monoclinic barium tellurite (#11), interstitial O (O(i)), in the growth that favours it most | r2SCAN with HSE06 band edges (remark: further charges may be stable) | formation energy with Fermi level in mid gap 1.63 eV
anatase (titanium dioxide), Mg–Mg complex (Mg(Ti)–Mg(Ti)) | HSE (remark: the host may rearrange around Mg_Ti–Mg_Ti(0); the host may rearrange around Mg_Ti–Mg_Ti(-1)) | transition level above valence band (0/-1) 0.95 eV | transition level below conduction band (0/-1) 2.70 eV